Calculations on trigonal AlIn₅P₄Sb₂ (space group P3m1, No. 156) (+1.5% uniaxial strain along [1-100], other dimensions held) with r2SCAN+D3(BJ)-ATM+SOC yield a strain energy of 1.977 meV/atom and a uniaxial normal stress (compression negative) of 1.518 GPa.

Calculations on monoclinic lanthanum telluride LaTe₂ (space group C2/m, No. 12) (-0.75% uniaxial strain along [100]) with MACE-MPA-0 (machine-learned potential) yield a strain energy of 0.120 meV/atom and a uniaxial normal stress (compression negative) of -0.143 GPa.

With PBEsol+D3, we obtain for orthorhombic indium sulfide InS (space group Pnnm, No. 58) (-0.5% biaxial strain in the (001) plane) (remark: doubtful: it relaxed to a cell whose proportions differ from the given one's by over 8%) a strain energy of 0.365 meV/atom and an average in-plane stress (tensile positive) of -0.541 GPa.

With CHGNet 0.3.0+D3(BJ) (machine-learned potential), we obtain for Cd2Zn3S2Se3 (space group Imm2) (+0.5% biaxial strain in the (001) plane) a strain energy of 0.162 meV/atom and an average in-plane stress (tensile positive) of 0.222 GPa.

Calculations on tetragonal AtH₂Na₃ (space group I4/mmm, No. 139) (+1% biaxial strain in the (001) plane) with r2SCAN meta-GGA yield a strain energy of 0.736 meV/atom and an average in-plane stress (tensile positive) of 0.537 GPa.

Calculations on ScBi2SbS6 (space group P1) (+2.4% uniaxial strain along [001]) with r2SCAN meta-GGA yield a strain energy of 2.064 meV/atom and a uniaxial normal stress (compression negative) of 1.015 GPa.

Calculations on tetragonal S₂SeZn₃ (space group I-4m2, No. 119) (-0.5% biaxial strain in the (100) plane) with BLYP+D3(BJ) yield a strain energy of 0.478 meV/atom and an average in-plane stress (tensile positive) of -0.717 GPa.

Calculations on rhombohedral Hf₂Mn₃Fe intermetallic (space group R-3m, No. 166) (-1% uniaxial strain along [0001]) with HSE06 hybrid DFT (remark: doubtful) yield a strain energy of 1.058 meV/atom and a uniaxial normal stress (compression negative) of -2.189 GPa.

With PET-OMAD-S (machine-learned potential), we obtain for tetragonal As₅BGa₂In₂ (space group I-4m2, No. 119) (+4.5% uniaxial strain along [110], other dimensions held) a strain energy of 13.22 meV/atom and a uniaxial normal stress (compression negative) of 4.083 GPa.

With DFT (PBEsol), we obtain for rhombohedral AsBrSr₂ (space group R-3m, No. 166) (+2.4% biaxial strain in the (0001) plane) a strain energy of 7.057 meV/atom and an average in-plane stress (tensile positive) of 1.438 GPa.

Calculations on scheelite-type CaMoO4 (space group I41/a) (+1% biaxial strain in the (110) plane) with MACE-MPA-0 (machine-learned potential) yield a strain energy of 0.986 meV/atom and an average in-plane stress (tensile positive) of 1.130 GPa.

Calculations on orthorhombic HRbS (space group Cmcm, No. 63) (+2% biaxial strain in the (001) plane, other dimensions held) with DFT (PBEsol) yield a strain energy of 1.730 meV/atom and an average in-plane stress (tensile positive) of 0.535 GPa.